r2SCAN+rVV10 run on otherwise H-terminated Ge(110), reaction SnCl3* + H* → SnCl2* + HCl(g) (elimination from an adsorbed fragment; the group's Cl leaves with the other site's H) at two bonded surface atoms (Ge-SnCl3 and Ge-H), lateral cell area of 1.36 nm² (remark: not checked against measurements) finished: ΔE_rxn (separated products, best site found) = 1.14 eV
rev-vdW-DF2 run on Ir(100) with adsorbed C₂H₂ (remark: this method missed its lab check) finished: adsorbate binding energy (negative = attractive) = -3.71 eV, formation energy (reference species: CH₄(g), H₂(g)) = 0.79 eV
PBEsol ΔSCF on r2SCAN+rVV10 geometries run on OH-terminated m-HfO₂(1̄11) (terminal OH: 2.3 nm⁻², bridging OH: 2.3 nm⁻²), O atom (bonded to S, and to Hf of the surface; one of 2 alike) of intact adsorbed SO2, at a coverage of 0.76/nm² (remark: not checked against measurements) finished: O 1s binding energy minus that of O bonded to S in gaseous SO₂ = -3.12 eV
optB88-vdW//rev-vdW-DF2 run on Ru(C₂H₅)Cl₃ on Al/Ru-terminated RuAl(110) (remark: the same calculation in rev-vdW-DF2 missed its lab check) finished: energy of formation from Ru(s), CH₄(g), HCl(g) and H₂(g) = -1.99 eV
B3LYP-D4/C-PCM run on the second transition state in the aqueous cleavage of the Si-Si bond of SiHF-Si on an edge of a ten-atom cage cut from silicon and capped with H, as on a (100) face (a cluster model of silicon) by NH2O⁻, 3 further explicit waters, etchant at 1 mol/L, associative path; at this point: Si-O forms and H transfer finished: Si–Si distance to the leaving group = 2.433 Å, magnitude of the imaginary vibrational frequency = 588 cm^-1, d(Si–O) of the forming bond = 2.064 Å, angle between the forming bond and the leaving-group bond = 91 deg
HSE06 run on c-BAs, Si_As-Hᵢ associate, most stable geometry for each charge state (remark: not checked against measurements) finished: lowest principal elastic dipole moment at charge 0 (positive sign: defect expands the lattice) = 1.4 eV, intermediate eigenvalue of the elastic dipole tensor in charge state 0 (positive for lattice expansion) = 2.2 eV, highest principal component of the elastic dipole tensor, P_max (charge state 0, positive for expansion of the host) = 8.4 eV
r2SCAN + one-dimensional multiphonon theory with HSE06 coupling run on 4H-SiC [P63mc], P on C's site next to P on Si's site, on the hexagonal site of C and the quasi-cubic site of Si, net spin 0 μB at charge +2 and 1 μB at charge +1 (remark: one charge is never the lowest (negative U); the pair isn't bound at some charges; other routes probably dominate; such values missed their lab check badly, and real capture can be far faster) finished: direct multiphonon hole capture cross-section at 300 K, charge state +1 = 2.2e-22 cm²
r2SCAN run on amorphous multicomponent oxide with In, Ga and Zn cations in a mole ratio of 1:4:1, Ga atom (bonded to 4 O; 3.50 Å from the defect) at interstitial H (charge -1; as H on metal; nearest metals Ga at 1.6 Å, Ga at 2.1 Å, In at 3.1 Å, Ga at 3.3 Å and Ga at 3.4 Å) (remark: not checked against measurements; a learned potential made the glass; usually not the lowest form at this charge; includes a lasting rearrangement of the glass; without the cell's charged background, about 0.2 eV higher per unit of positive charge; with the core hole its sign may differ) finished: Ga 1s binding energy shift in the initial-state approximation, relative to the Ga mean in the pristine film = 0.21 eV, initial-state Ga 1s core-level shift (CLS) from the same atom's binding energy in the pristine structure = 0.06 eV
PBEsol on rescaled r2SCAN geometries run on IrO2 [P42/mnm], I trapped at a vacancy of Ir, I next to 6 O, including the vacancy's formation, I taken from HI with release of H2, removed Ir referred to the pure element (remark: not checked against measurements) finished: solution energy without ZPE correction = 3.32 eV, ZPE-corrected solution energy (ZPE from r2SCAN) = 3.34 eV
r2SCAN run on one Fe interstitial in carbon-doped oxide (SiCOH) with one in four bridges being CH₂, in charge state 0, mean value across supercells (remark: not checked against measurements; the glass is a bond-switching model; a lower path may be missing) finished: diffusion barrier for 10 Å of travel starting at the global-minimum site = 2.21 eV
r2SCAN+rVV10 run on zinc blende GaN with Sr on 4.17% of the cation sites and Ge on 4.17% of the cation sites, stress-free, one quasi-random Ga44Sr2Ge2N48 cell finished: volume per cation = 23.22 Å3
r2SCAN run on W [Im3̄m], ordered substitutional alloy with Cr occupying 1/16 of the W sites, uncharged W₁₅Cr ordered cell, symmetry Pm-3m finished: average cell edge a reduced to the host unit cell = 3.151 Å
r2SCAN on r2SCAN+rVV10 geometries run on TiN(111) slab capped by a complete layer of NH in place of the next N plane, surface N atom (bonded to H and 3 Ti, and to Al of the adsorbate; donating an H bond to N; 0.2 Å above the adsorbate-free surface's top heavy atom) beside intact adsorbed AlMe2(OiPr), at a coverage of 1.08/nm² (remark: an idealized termination) finished: ground-state Bader charge of N = -1.73 e, Bader charge on N in the core-hole state, including the charge of the hole = -1.49 e
r2SCAN run on baddeleyite (ZrO₂), Sc_Zr-Si_Zr associate, net charge -1 e finished: Bader charge on a single O atom at 4.0 Å from the defect centre = -1.30 e, Bader charge on a single Zr atom at 4.3 Å from the defect centre = 2.65 e, Bader charge on a single O atom at 4.4 Å from the defect centre = -1.30 e, Bader charge on a single O atom at 5.2 Å from the defect centre = -1.35 e, Bader charge on a single Zr atom at 5.5 Å from the defect centre = 2.65 e, Bader charge on a single O atom at 6.2 Å from the defect centre = -1.30 e
r2SCAN run on amorphous ternary oxide containing gallium and zinc in a mole ratio of 1 to 1, Ga atom (bonded to 5 O; to 4 O without the defect; 3.86 Å from the defect) at interstitial H (charge -1; as a hydroxyl; nearest metals Ga at 2.5 Å, Zn at 2.6 Å, Zn at 2.7 Å, Ga at 2.7 Å and Ga at 3.6 Å) (remark: such values missed their lab check; a learned potential made the glass; metals trap two of the electrons; includes a lasting rearrangement of the glass) finished: ⁷¹Ga quadrupole coupling C_Q (eQV_zz/h) = 18.4 MHz, asymmetry parameter of the nuclear quadrupole interaction = 0.54
r2SCAN+rVV10 run on wurtzite-type BeO with zinc substituted on 25% of the cation sites, zero pressure, one Be₃₆Zn₁₂O₄₈ SQS finished: CN_eff(Be) = 3.9, mean bond distance of Be to its bonded neighbours = 1.665 Å, CN_eff(Zn) = 4.0, mean bond distance of Zn to its bonded neighbours = 1.924 Å, CN_eff(O) = 3.5, mean bond distance of O to its bonded neighbours = 1.690 Å